Computed values

At the HSE06 ΔSCF on r2SCAN+rVV10 geometries level, a surface O atom (bonded to H and Zr, and to Ta of the adsorbate; 0.8 Å above the adsorbate-free surface's top heavy atom) beside intact adsorbed Ta(NMe2)5 on hydroxylated monoclinic ZrO₂ (-111) facet with 4.5 μ-OH groups per nm² (at a coverage of 0.75/nm²) (remark: its lab check passed, but had no case like this; at best metastable, as a reacted form is lower; a bond of the surface opens) shows an O 1s core-level binding energy (CLBE, from the surface's pre-adsorption vacuum level, aligned to one measured peak) of 535.40 eV and an O 1s CLS relative to the substrate component of 0.76 eV.

At the HSE06 ΔSCF on r2SCAN+rVV10 geometries level, a surface O atom (bonded to 2 Hf, and to Mo of the adsorbate; 0.1 Å below the adsorbate-free surface's top heavy atom) beside intact adsorbed MoF6 on HfO₂(001) (monoclinic, aminated, 3.8 bridging NH₂ + 3.8 bridging OH per nm²) (at a coverage of 0.95/nm²) (remark: its lab check passed, but had no case like this; the surface is metastable, as it has a lower form; at best metastable, as a reacted form is lower; less sure, as electrons probably drifted into a level that the hole pulls down) shows an O 1s core-level binding energy (CLBE, from the surface's pre-adsorption vacuum level, aligned to one measured peak) of 536.13 eV and an O 1s CLS relative to the substrate component of 1.44 eV.

At the PBEsol ΔSCF on r2SCAN+rVV10 geometries level, a surface O atom (bonded to Si, and to Si of the adsorbate; 0.1 Å above the adsorbate-free surface's top heavy atom) beside the adsorbed product of the step O-SiH2(SiH3)* + O3 → O-SiH(SiH3)(OOOH)* (earlier: Si3H8 binds at O-H and loses SiH3 as SiH4) on α-cristobalite SiO2(101) with 4.9 single silanols per nm² (coverage 0.61 per nm²) (remark: its lab check passed, but had no case like this; the product may have lower forms) shows an O 1s core-level binding energy (CLBE, from the surface's pre-adsorption vacuum level, aligned to one measured peak) of 537.78 eV and an O 1s CLS relative to the substrate component of -0.16 eV.

According to r2SCAN ΔSCF on r2SCAN+rVV10 geometries, a surface O atom (bonded to 3 Zn; 2.7 Å below the adsorbate-free surface's top heavy atom) beside intact adsorbed SiMe3Cl on wurtzite ZnO(10-10) face after fluorination to 11.9 F atoms per nm² (at a coverage of 0.75/nm²) (remark: its lab check passed, but had no case like this; the surface is metastable, as it has a lower form; at best metastable, as a reacted form is lower; a bond of the surface opens) has an O 1s core-level binding energy (CLBE, from the surface's pre-adsorption vacuum level, aligned to one measured peak) of 536.51 eV, an O 1s CLS relative to the substrate component of -0.66 eV, an initial-state O 1s chemical shift referenced to the substrate signal of -0.91 eV and a final-state contribution to the O 1s core-level shift relative to the substrate peak of 0.25 eV.